Calculated properties

Calculations on the O-vacancy pair (Oᵢ–V_Ni) in Al₃Ni [No. 62] with RPBE (remark: not checked against measurements; a lower pair with a displaced host atom isn't counted) yield a formation energy relative to that of O's most stable site (extreme Al-rich limit, where a native defect costs no energy) of 0.00 eV, a formation energy relative to that of O's most stable site (extreme Ni-rich limit, where a native defect costs no energy) of 0.92 eV and a formation energy relative to that of O's most stable site (chemical potentials midway between their two extremes) of 0.07 eV.